DFT results

PBE0-D3(BJ) predicts that the gas-phase reaction TiCl3(OEt) → TiCl3(OH) + C2H4 (remark: not checked against measurements) has a heat of reaction at 298 K (ΔH, negative if exothermic) of 95.0 kJ mol⁻¹ and an entropy of reaction, ΔS_rxn (T = 298 K, P = 1 bar) of 164 J/(mol K).

RPBE//PBE0-D3(BJ) predicts that the gas-phase reaction Ru(C2H5)Cp(CO)2 → RuHCp(CO)2 + C2H4 (remark: not checked against measurements) has a ΔH_rxn at 298 K of 32.3 kJ mol⁻¹.

ωB97M(2)//PBE0-D3(BJ) gives the gas-phase reaction Sb(NEtMe)3 → SbH(NEtMe)2 + MeN=CHMe (remark: not checked against measurements) a heat of reaction at 298 K (ΔH, negative if exothermic) of 91.1 kJ mol⁻¹.

ωB97M-V//PBE0-D3(BJ) gives the gas-phase reaction SiF3(NEtMe) → SiHF3 + MeN=CHMe (remark: not checked against measurements) a heat of reaction at 298 K (ΔH, negative if exothermic) of 150.9 kJ mol⁻¹, a reaction Gibbs free energy at 298 K and 1 bar of 103 kJ mol⁻¹, a reaction Gibbs free energy at 500 K and 1 bar of 68 kJ mol⁻¹ and a reaction Gibbs free energy at 700 K and 1 bar of 34 kJ mol⁻¹.

PBE0-D3(BJ) predicts that the gas-phase reaction cyclo[C(CH3)(SiH3)CHCHCHCH] → cyclo[C(CH2)CHCHCHCH] + SiH4 (remark: not checked against measurements) has a ΔH_rxn at 298 K of 124.2 kJ mol⁻¹ and a ΔS_reaction (T = 298 K, P = 1 bar) of 142 J/(mol K).

r²SCAN-D4//ωB97X-D3(BJ) predicts that the vapor-phase conversion of GeH4 and OH into GeH3 and H2O by an abstraction mechanism has a heat of reaction ΔH at 298 K of -131.8 kJ mol⁻¹.

optB88-vdW//PBE0-D3(BJ) gives the gas-phase reaction CH3 → CH2 + H a ΔH_rxn at 298 K of 461.4 kJ mol⁻¹.

optB88-vdW//PBE0-D3(BJ) gives the gas-phase reaction SiCl4 → SiCl3 + Cl a ΔH_rxn at 298 K of 429.7 kJ mol⁻¹.

r²SCAN-D4//ωB97X-D3(BJ) predicts that the gas-phase oxidative addition CoCp(CO) + H2 → CoH2Cp(CO) (remark: the same calculation in ωB97M-V missed its lab check on transition metals' reaction enthalpies) has a heat of reaction ΔH at 298 K of -67.9 kJ mol⁻¹.

ωB97M-V//PBE0-D3(BJ) predicts that the gas-phase reaction Al(dmap)Cl2 → Al(CH3N(CH2)CH3)Cl2 + CH3CHO (dmap: 1-dimethylamino-2-propoxide) (remark: not checked against measurements) has a ΔH_rxn at 298 K of 272.4 kJ mol⁻¹.

CCSD(T)//ωB97X-D3(BJ) predicts that the gas-phase reaction ScCl3 + N2H4 → Sc(NH2NH)Cl2 + HCl (remark: the same calculation in ωB97M-V missed its lab check on transition metals' reaction enthalpies) has a heat of reaction ΔH at 298 K of 15.3 kJ mol⁻¹.

rev-vdW-DF2//PBE0-D3(BJ) gives the gas-phase reaction IrH(CO)4 → IrH(CO)3 + CO (remark: not checked against measurements) a ΔH_rxn at 298 K of 113.4 kJ mol⁻¹.

CCSD(T)//ωB97X-D3(BJ) predicts that the gas-phase reaction Si(CH3)3(OCH3) + Si(O)(OSiH3)3 → Si(CH3)3(OCH2) + Si(OH)(OSiH3)3 (second reactant: a molecular model of a non-bridging oxygen, which is an Si-O radical; surface modeled: silica) (remark: not checked against measurements) has a heat of reaction ΔH at 298 K of -114.8 kJ mol⁻¹.

PBE0-D3(BJ) gives the gas-phase reaction AlH2(CH3CH(CH3)O) → AlH2(CH3CHO) + CH3 (remark: not checked against measurements) a ΔH_rxn at 298 K of 341.0 kJ mol⁻¹ and a ΔS_reaction (T = 298 K, P = 1 bar) of 181 J/(mol K).

CCSD(T)//PBE0-D3(BJ) predicts that the gas-phase reaction Nb(OEt)5 + NH3 → Nb(NH2)(OEt)4 + EtOH (remark: not checked against measurements) has a heat of reaction at 298 K (ΔH, negative if exothermic) of 51.5 kJ mol⁻¹.

PBE0-D3(BJ) gives the gas-phase reaction P(OiPr)3 → PH(OiPr)2 + Me2CO (remark: not checked against measurements) a heat of reaction at 298 K (ΔH, negative if exothermic) of 122.8 kJ mol⁻¹ and an entropy of reaction, ΔS_rxn (T = 298 K, P = 1 bar) of 195 J/(mol K).

ωB97M-V//ωB97X-D3(BJ) predicts that the bimolecular gas-phase abstraction step H + MoCl5 → MoCl4 + HCl (remark: this method missed its lab check on transition metals' reaction enthalpies) has a heat of reaction ΔH at 298 K of -272.4 kJ mol⁻¹, a ΔG of reaction at 100 °C and 1 bar of -285.7 kJ mol⁻¹, a ΔG of reaction at 200 °C and 1 bar of -288.6 kJ mol⁻¹, a ΔG of reaction at 300 °C and 1 bar of -291.2 kJ mol⁻¹ and a ΔG of reaction at 400 °C and 1 bar of -293.4 kJ mol⁻¹.

r²SCAN-D4//PBE0-D3(BJ) predicts that the gas-phase reaction RuO4 → RuO3 + O (remark: not checked against measurements) has a ΔH_rxn at 298 K of 452.6 kJ mol⁻¹.

r²SCAN-D4//PBE0-D3(BJ) predicts that the gas-phase reaction cyclo[C(CH3)CH2CH2CH2CH] → cyclo[C(CH3)CHCH2CH2CH] + H (remark: not checked against measurements) has a ΔH_rxn at 298 K of 327.8 kJ mol⁻¹.

r²SCAN-D4//PBE0-D3(BJ) gives the gas-phase reaction cyclo[C(CH3)CH2CH2CH2CH2CH] → cyclo[C(CH3)CHCH2CH2CHCH] + H2 (remark: not checked against measurements) a ΔH_rxn at 298 K of 115.4 kJ mol⁻¹.

ωB97M(2)//PBE0-D3(BJ) predicts that the gas-phase reaction SnH3(iPr) → SnH4 + propene (remark: not checked against measurements) has a heat of reaction at 298 K (ΔH, negative if exothermic) of 91.9 kJ mol⁻¹.

ωB97M-V//PBE0-D3(BJ) gives the gas-phase reaction Y(NEtMe)3 → YH(NEtMe)2 + MeN=CHMe (remark: not checked against measurements) a heat of reaction at 298 K (ΔH, negative if exothermic) of 171.4 kJ mol⁻¹, a reaction Gibbs free energy at 298 K and 1 bar of 113 kJ mol⁻¹, a reaction Gibbs free energy at 500 K and 1 bar of 70 kJ mol⁻¹ and a reaction Gibbs free energy at 700 K and 1 bar of 27 kJ mol⁻¹.

ωB97M(2)//PBE0-D3(BJ) predicts that the gas-phase reaction SiH3(NsBu2) + H2O → SiH2(NsBu2)(OH) + H2 has a heat of reaction at 298 K (ΔH, negative if exothermic) of -96.8 kJ mol⁻¹.

PBE0-D3(BJ)//ωB97X-D3(BJ) predicts that the reaction TaI5(g) + SiH3N(CH3)2(g) → Ta(N(CH3)2)I4(g) + SiH3I(g) (ligand exchange) (remark: not checked against measurements) has a heat of reaction ΔH at 298 K of -41.5 kJ mol⁻¹.

PBE0-D3(BJ)//ωB97X-D3(BJ) gives the gas-phase reaction IrCl(CO)3 + HCOOH → Ir(HCOO)(CO)3 + HCl (remark: the same calculation in ωB97M-V missed its lab check on transition metals' reaction enthalpies) a heat of reaction ΔH at 298 K of 45.0 kJ mol⁻¹.

r²SCAN+rVV10//PBE0-D3(BJ) gives the gas-phase reaction Al(N(CH3)2)I2 → AlHI2 + CH3NCH2 (remark: not checked against measurements) a ΔH_rxn at 298 K of 193.1 kJ mol⁻¹.

ωB97M(2)//PBE0-D3(BJ) gives the gas-phase reaction MoEt6 + H2O → MoEt5(OH) + C2H6 (remark: not checked against measurements) a heat of reaction at 298 K (ΔH, negative if exothermic) of -138.0 kJ mol⁻¹.

PBE0-D3(BJ) gives the gas-phase reaction AlHF2 → AlF2 + H (remark: not checked against measurements) a ΔH_rxn at 298 K of 339.2 kJ mol⁻¹ and a ΔS_reaction (T = 298 K, P = 1 bar) of 115 J/(mol K).

CCSD(T)//PBE0-D3(BJ) predicts that the gas-phase reaction CH3CH2CH2CH3 → CH3CHCHCH3 + H2 (remark: not checked against measurements) has a ΔH_rxn at 298 K of 116.8 kJ mol⁻¹.

optB88-vdW//PBE0-D3(BJ) gives the gas-phase reaction cyclo[C(CH(CH3)2)CH2CH2CH(CH3)CH2CH] → cyclo[C(C(CH2)(CH3))CH2CH2CH(CH3)CH2CH] + H2 (remark: not checked against measurements) a ΔH_rxn at 298 K of 91.3 kJ mol⁻¹.

ωB97M-V//ωB97X-D3(BJ) gives the gas-phase abstraction Ir(EtCp)(cod) + OH → Ir(cyclo[C(CH2CH2)CHCHCHCH])(cod) + H2O (cod: 1,5-cyclooctadiene) (remark: this method missed its lab check on transition metals' reaction enthalpies) a heat of reaction ΔH at 298 K of -66.2 kJ mol⁻¹, a ΔG of reaction at 100 °C and 1 bar of -71.2 kJ mol⁻¹, a ΔG of reaction at 200 °C and 1 bar of -72.9 kJ mol⁻¹, a ΔG of reaction at 300 °C and 1 bar of -74.6 kJ mol⁻¹ and a ΔG of reaction at 400 °C and 1 bar of -76.4 kJ mol⁻¹.

r²SCAN-D4//PBE0-D3(BJ) gives the gas-phase reaction Sc(NMe2)3 + H2O → Sc(NMe2)2(OH) + HNMe2 (remark: not checked against measurements; a structure keeps a stray imaginary mode) a heat of reaction at 298 K (ΔH, negative if exothermic) of -71.7 kJ mol⁻¹.